r2SCAN+rVV10 gives AuCrSnTe5 [Cm] a heat of formation of -0.22 eV per atom.
r²SCAN gives HfGe2N4 [C2/m] a heat of formation of -0.69 eV per atom.
r2SCAN+U gives KCuO<sub>2</sub> [Fd-3m] a heat of formation of -0.86 eV per atom.
r²SCAN gives Ti4In3B2 [C2/m] a heat of formation of -0.51 eV per atom.
HSE06 gives V<sub>5</sub>Tc<sub>5</sub>O<sub>24</sub> [P2<sub>1</sub>2<sub>1</sub>2] a heat of formation of -1.95 eV per atom.
r²SCAN predicts that Al2B5 [C2/m] has a heat of formation of -0.04 eV per atom.
r²SCAN gives Ca<sub>3</sub>HfO<sub>5</sub> [Pmma] (no spin) a heat of formation of -3.39 eV per atom.
r²SCAN gives Co<sub>7</sub>NiSi<sub>16</sub> [Fm-3m] a heat of formation of -0.41 eV per atom.